First-principles data

compound, case, functional, remark, result
"Si(111), with one H on each top Si atom", "etch step Cl(g) → Cl (on the site's own Si), with the surface's Si-Si (the named bond) parted (the first reaction of Cl• near the Si-Si back bond of (*Si)2SiCl2; once the site has reacted with 1 HCl), 1.15 nm² cell", r2SCAN+rVV10, the path was followed in a higher electronic state; without the halogen atom's spin-orbit coupling, zero-point correction to the reaction energy (from the separated reactants to the product) 0.02 eV
"SiO2 (amorphous, low density)", "reaction Si-O + H2O → Si-OH + H-O of one molecule with one Si-O bond, scission of a representative 1.63 Å bond, with 4 O around the attacked silicon and 2 Si subtending 127° at the leaving oxygen", r2SCAN+rVV10, the glass is a bond-switching model; other bonds change too, zero-point correction to the reaction energy (from the free gas and the empty glass) 0.14 eV
(10-10) surface of AlN with one OH bonded to each outermost aluminum atom and one H to each outermost nitrogen atom, "etch step *Al + *OH + HCl(g) → *Al-Cl + H2O(g) (HCl turning OH into H2O), 0.93 nm² slab model", r2SCAN+rVV10, "the surface is metastable, as it has a lower form", zero-point correction to the reaction energy (from the separated reactants to the separated products) 0.05 eV
fluorinated α-Al2O3(0001) with 15.3 F/nm², "ligand transfer F* + Al(CH3)3 → CH3* + AlF(CH3)2, which hands CH3 to a top Al atom (originally bonded to 3 O and 3 F), A = 1.37 nm² per surface cell", r2SCAN+rVV10, a surface atom is also pulled from its site; the product has a lower form, zero-point correction to the reaction energy (from the separated reactants to the separated products) -0.01 eV
amorphous phase of SnO2, "reaction Sn-O + HF → Sn-F + H-O of one molecule with one Sn-O bond, at a typical 2.05 Å bond making Sn–O–Sn angles of 102° and 130°, target Sn bonded to 6 O, leaving O to 3 Sn", r2SCAN+rVV10, a learned potential made the glass; other bonds change too; the molecule falls apart with no barrier; the attacked bond doesn't fully break, zero-point correction to the reaction energy (from the free gas and the empty glass) 0.12 eV
W(110) with 0.9 O per nm² on its terrace, "etch step *WO + *O → WO2(g) (the W is an adatom, and takes O from the terrace), 1.13 nm² cell", r2SCAN+rVV10, -, zero-point correction to the reaction energy (to the separated products) -0.04 eV
otherwise H-covered Ge(001)-2×1, "reaction GeCl2(g) → GeCl2* (addition to dangling bonds; the Ge atom bridges the two sites) at the two atoms of one dimer (bare Ge and bare Ge), 2.56 nm² cell", r2SCAN+rVV10, -, zero-point correction to the reaction energy (from the separated reactants to the product) 0.04 eV
amorphous phase of MgSiO3, "reaction Si-O + HF → Si-F + H-O of one molecule with one Si-O bond, one bond selected for low product energy, r = 1.62 Å, CN(attacked Si) = 4 O, CN(leaving O) = 1 Si + 2 Mg, angles to the bond at the leaving atom 91° and 170°", r2SCAN+rVV10, a learned potential made the glass; other bonds change too; the molecule splits at another bond first, zero-point correction to the reaction energy (from the free gas and the empty glass) 0.08 eV
"H-terminated Si0.75Ge0.25(001)-(2×1) apart from the reaction site, pseudomorphically strained to Si (−1.0%)", "reaction Cl* + H* → HCl(g) (recombinative desorption) at the two atoms of one dimer (Si-Cl and Ge-H), lateral cell area of 2.36 nm²", r2SCAN+rVV10, one random arrangement of the alloy, zero-point correction to the reaction energy (to the separated products) -0.07 eV
clean In0.5Ga0.5As(110), "etch step *AsH2 + *AsH → *As + AsH3(g) (AsH3 forming from AsH2 and a neighbouring AsH; once the site has reacted with 3 HF), A = 1.46 nm² per surface cell", r2SCAN+rVV10, the alloy is an ordered stand-in; the initial surface may have a lower form, zero-point correction to the reaction energy (to the separated products) -0.06 eV
(100)-(2×1) Si0.5Ge0.5 with one H on each dimer atom, "etch step H(g) → H (on the site's own Si), with the surface's Ge-Si parted (the first reaction of H• near the Si-Ge dimer bond of (*Ge)2(*GeH)SiH), site with one Si atom initially bonded to one H (1.49 Å) and three Ge (2.38, 2.39, 2.44 Å), 1.22 nm² surface cell", r2SCAN+rVV10, one random arrangement of the alloy, zero-point correction to the reaction energy (from the separated reactants to the product) 0.20 eV
Si28B6P4O75 model of BPSG with three B and two P for every 14 Si, "reaction P-O + H2O → P-OH + H-O of one molecule with one P-O bond, one representative bond, r = 1.57 Å, attacked atom P (neighbors O ×4), leaving atom O (neighbors P ×1, Si ×1, bond angle 127°)", r2SCAN+rVV10, the glass is a bond-switching model, zero-point correction to the reaction energy (from the free gas and the empty glass) 0.12 eV
bixbyite In2O3(111) after fluorination to 3.4 bridging F atoms per nm², "etch step *InF + HCl(g) → *InF-Cl + H (on 1 O) (HCl splitting its H-Cl bond), at a site with one In that starts bonded to O at 2.15, O at 2.16, O at 2.20, O at 2.25, O at 2.27 and F at 2.28 Å, 1.78 nm² cell", r2SCAN+rVV10, other bonds change too; the product isn't quite the equation's, zero-point correction to the reaction energy (from the separated reactants to the product) 0.15 eV
amorphous phase of HfO2, "reaction Hf-O + HCl → Hf-Cl + H-O of one molecule with one Hf-O bond, at one Hf–O–Hf bridge of 113° chosen for a low-energy transition state and product, scissile bond 1.92 Å, 7 O around the attacked Hf, 2 Hf around the leaving O", r2SCAN+rVV10, a learned potential made the glass; other bonds change too; the molecule falls apart with no barrier; the attacked bond doesn't fully break, zero-point correction to the reaction energy (from the free gas and the empty glass) 0.16 eV
amorphous Si52N56H16 (a model of Si-rich SiN:H at 13 at.% H concentration), "reaction Si-Si + H2O → Si-OH + H-Si of one molecule with one Si-Si bond, for one 2.58 Å bond taken as typical, between an attacked Si with 3 N and 1 Si nearest neighbours and a leaving Si with 3 N and 1 Si at 100°, 117° and 123° to the bond", r2SCAN+rVV10, the glass is a bond-switching model; other bonds change too, zero-point correction to the reaction energy (from the free gas and the empty glass) 0.10 eV
"fluorinated monoclinic ZrO2(-111), with 18.0 F per nm²", "etch step HBr(g) → Br (on 1 Zr) + H (on 1 O) (HBr splitting its H-Br bond, starting over Zr and O), 1.33 nm² slab model", r2SCAN+rVV10, "a surface atom is also pulled from its site; the surface is metastable, as it has a lower form", zero-point correction to the reaction energy (from the separated reactants to the product) 0.16 eV